First-principles data

r2SCAN run on Ti3BiH (space group Pm-3m) finished: interband part of Im ε(ω) at a photon energy of 0.5 eV = 67, interband part of Im ε(ω) at a photon energy of 0.75 eV = 41, interband part of Im ε(ω) at a photon energy of 1 eV = 32, interband part of Im ε(ω) at a photon energy of 1.25 eV = 32, interband part of Im ε(ω) at a photon energy of 1.5 eV = 26, interband part of Im ε(ω) at a photon energy of 2 eV = 20
r2SCAN run on Ni2Sn2Sb (space group No. 11) finished: interband part of Im ε(ω) at a photon energy of 0.5 eV = 84, interband part of Im ε(ω) at a photon energy of 0.75 eV = 48, interband part of Im ε(ω) at a photon energy of 1 eV = 47, interband part of Im ε(ω) at a photon energy of 1.25 eV = 42, interband part of Im ε(ω) at a photon energy of 1.5 eV = 34, interband part of Im ε(ω) at a photon energy of 2 eV = 26
r2SCAN run on ScTiGa2 (space group No. 123) finished: interband part of Im ε(ω) at a photon energy of 3 eV = 14, interband part of Im ε(ω) at a photon energy of 5 eV = 12
r2SCAN run on Hf6ZnIn2 (space group No. 189) finished: interband part of Im ε(ω) at a photon energy of 3 eV = 11, interband part of Im ε(ω) at a photon energy of 5 eV = 8.5
r2SCAN run on La3NiPt2ZnSn2 (space group No. 38) finished: interband part of Im ε(ω) at a photon energy of 0.5 eV = 40, interband part of Im ε(ω) at a photon energy of 0.75 eV = 32, interband part of Im ε(ω) at a photon energy of 1 eV = 35, interband part of Im ε(ω) at a photon energy of 1.25 eV = 33, interband part of Im ε(ω) at a photon energy of 1.5 eV = 30, interband part of Im ε(ω) at a photon energy of 2 eV = 18
r2SCAN run on Eu2Pt2O7 (space group No. 227) finished: interband part of Im ε(ω) at a photon energy of 3 eV = 2.9, interband part of Im ε(ω) at a photon energy of 5 eV = 6.3
r2SCAN run on La3CrC3 (space group Cmcm) finished: interband part of Im ε(ω) at a photon energy of 0.5 eV = 11, interband part of Im ε(ω) at a photon energy of 0.75 eV = 13, interband part of Im ε(ω) at a photon energy of 1 eV = 13, interband part of Im ε(ω) at a photon energy of 1.25 eV = 14, interband part of Im ε(ω) at a photon energy of 1.5 eV = 14, interband part of Im ε(ω) at a photon energy of 2 eV = 13
r2SCAN run on Sc2Ru5GeB2 (space group No. 127) finished: interband part of Im ε(ω) at a photon energy of 0.5 eV = 80, interband part of Im ε(ω) at a photon energy of 0.75 eV = 46, interband part of Im ε(ω) at a photon energy of 1 eV = 31, interband part of Im ε(ω) at a photon energy of 1.25 eV = 19, interband part of Im ε(ω) at a photon energy of 1.5 eV = 13, interband part of Im ε(ω) at a photon energy of 2 eV = 13
r2SCAN run on CaZn5 (space group No. 62) finished: interband part of Im ε(ω) at a photon energy of 0.5 eV = 82, interband part of Im ε(ω) at a photon energy of 0.75 eV = 52, interband part of Im ε(ω) at a photon energy of 1 eV = 34, interband part of Im ε(ω) at a photon energy of 1.25 eV = 31, interband part of Im ε(ω) at a photon energy of 1.5 eV = 27, interband part of Im ε(ω) at a photon energy of 2 eV = 28
r2SCAN run on RhAuAl2 (space group No. 123) finished: interband part of Im ε(ω) at a photon energy of 0.5 eV = 36, interband part of Im ε(ω) at a photon energy of 0.75 eV = 41, interband part of Im ε(ω) at a photon energy of 1 eV = 34, interband part of Im ε(ω) at a photon energy of 1.25 eV = 20, interband part of Im ε(ω) at a photon energy of 1.5 eV = 9.6, interband part of Im ε(ω) at a photon energy of 2 eV = 9.1
r2SCAN run on Cu2PdAsSe4 (space group No. 82) finished: interband part of Im ε(ω) at a photon energy of 0.5 eV = 36, interband part of Im ε(ω) at a photon energy of 0.75 eV = 22, interband part of Im ε(ω) at a photon energy of 1 eV = 19, interband part of Im ε(ω) at a photon energy of 1.25 eV = 13, interband part of Im ε(ω) at a photon energy of 1.5 eV = 8.2, interband part of Im ε(ω) at a photon energy of 2 eV = 7.5
r2SCAN run on Y3Au2 (space group No. 127) finished: interband part of Im ε(ω) at a photon energy of 0.5 eV = 67, interband part of Im ε(ω) at a photon energy of 0.75 eV = 48, interband part of Im ε(ω) at a photon energy of 1 eV = 49, interband part of Im ε(ω) at a photon energy of 1.25 eV = 40, interband part of Im ε(ω) at a photon energy of 1.5 eV = 28, interband part of Im ε(ω) at a photon energy of 2 eV = 13